VN (100) [Fm-3m] on top of AlAs (100) [F-43m]
functional: r2SCAN+rVV10
remark: this method failed a lab check: work of separation
work of separation per unit area: 1.37 J m⁻²

LaSc0.25Al0.75O3/AgNb0.5Ta0.5O3 heterojunction grown on LaSc0.25Al0.75O3(001)
functional: a dielectric-dependent hybrid with spin–orbit coupling
remark: this method failed a lab check: barrier for electrons
band offset CBM(AgTa0.5Nb0.5O3) − CBM(LaAl0.75Sc0.25O3): -2.520 eV

VNi2 on 4H-SiC(000-1)
functional: r2SCAN with HSE06 band edges
remark: this method failed its lab check
n-type barrier height: 1.02 eV
p-type barrier height: 2.12 eV

In (101) [I4/mmm] on top of PbTiO3 (100) [P4mm]
functional: r2SCAN+rVV10
remark: this method failed a lab check: work of separation
work of separation per unit area: 0.65 J m⁻²

Sc5Si3 contact to Si (110), with Se segregated at the interface
functional: r2SCAN
interface energy: 0.17 J m⁻²

Fm-3m TaC(100) on Pca21 ZrO2(100)
functional: r2SCAN+rVV10
shortest film–substrate distance: 2.07 angstrom
interfacial dipole energy: -0.69 eV

Sn (100) [I41/amd]/ThS2 (100) [Pnma] interface
functional: r2SCAN+rVV10 with HSE06 band edges
remark: this method failed a lab check: a barrier's change between two metals on one substrate
n-type barrier height: -0.21 eV
p-type barrier height: 1.85 eV

R-3c CaCO3(10-14) on Pna21 ZnSiN2(010)
functional: r2SCAN+rVV10 with HSE06 band edges
band offset VBM(CaCO3) − VBM(ZnSiN2): -1.74 eV
band offset CBM(CaCO3) − CBM(ZnSiN2): 0.51 eV